monoclinic C₂H₈FN₄O₄P (Cc), ε_[001] = -1.5%, uniaxial by HSE06+D3 => calculated smallest direct gap 6.705 eV, energy difference ΔE with respect to the unstrained lattice 0.169 meV per atom, stress along the uniaxial loading direction (positive for tension) -0.370 GPa
tetragonal Sr₄Cr₂C (I4₁/amd) by r2SCAN (remark: not the ground state) => volume 33.7 Å3/atom
Sc2InGaN4 (Imm2) by PBEsol => volume 13.8 Å3/atom
trigonal TaWV₂S₈ (P3m1) by r²SCAN+D3(BJ) => volume 18.1 Å3/atom
tetragonal Sc₂Hf₅ZrN₈ (I4/mmm), pressurized to 2 GPa by r2SCAN => volumetric strain -0.733 %
Hf2C (P-3m1), on the lattice of Ta2C by PET-MAD-S 1.6 (machine-learned potential) => G_VRH 88.77 GPa, E_VRH 234.7 GPa, elastic modulus C11 430.0 GPa, elastic modulus C12 108.1 GPa, elastic modulus C13 116.0 GPa, elastic modulus C33 435.1 GPa
MoMn3Pd12 (P4/mmm) by PBEsol => volume 14.4 Å3/atom
triclinic Ge₈H₂₄N₆NiO₄ (P1̄) by mBEEF => hole effective mass mh* harmonically averaged over directions 3.701 m0, largest atomic spin magnetic moment 1.584 μ_B